Simulation summary

| Formula | Space group | Case | Functional | Result |
|---|---|---|---|---|
| La3CeCu2O8 | Amm2, no. 38 | - | MACE-MPA-0 (machine-learned potential) | volume 14 A^3/atom |
| Mg4LaZn8 | C2/m, no. 12 | neutral zinc-site vacancy (site 2 of 4), 26 atoms per supercell | DFT-HSE06 | density of states N(E) averaged over approximately E_F ± 0.4 eV 0.284 states/eV per atom |
| Sb3AsN4O4 | P1 | - | DFT-PBEsol | average electronic part of the relative permittivity 4.384; directionally averaged long-wavelength refractive index 2.094 |
| CdHg3S2TeSe | Amm2, no. 38 | - | DFT-HSE06 | volume 29 A^3/atom |